First-principles data

* rhombohedral AgBaGaPd (R3m): DFT (r2SCAN) elastic Debye temperature 187.7 K
* orthorhombic HfO4Ti (Cmmm): DFT (PBEsol) elastic Debye temperature 581.1 K
* tetragonal Nb2Pb (I4/mmm): DFT (r2SCAN) elastic Debye temperature 323.3 K
* trigonal BrO6RhSr (P312): DFT (r2SCAN) elastic Debye temperature 442.9 K
* monoclinic Ag2AlBiO4 (P2/m): DFT (PBEsol) elastic Debye temperature 305.7 K
* monoclinic Al6Ta (C2/m): hybrid DFT (HSE06) elastic Debye temperature 357.6 K
* cubic ErNiSb (F-43m), on the lattice of ErNiBi: DFT (PBEsol) elastic Debye temperature 260.3 K
* monoclinic La4P2SbSe (P2/m): DFT (r2SCAN) elastic Debye temperature 286.4 K
* In4AlP2Sb3 (Imm2): SOGGA elastic Debye temperature 233.9 K
* SrCaCu4O6 (P21/m): DFT (PBEsol) elastic Debye temperature 303.0 K
* SnSiO4 (Cmmm): DFT (PBEsol) elastic Debye temperature 721.8 K
* Nb2Ga (I4/mmm): DFT (PBEsol) elastic Debye temperature 375.6 K